Calculated properties

| compound | space group | system | functional | substitution energy [eV] |
|---|---|---|---|---|
| In1 Li1 O1 | P4/mmm | F dopant on an O site (F$_\text{O}$), 1 in 8 | GGA-PBEsol | -1.9 |
| Al4 As3 P1 | Pmm2 | Ge dopant on an As site (Ge$_\text{As}$) (site 2 of 2), 1 in 12 | PET-OMat-S (machine-learned potential) | 1.7 |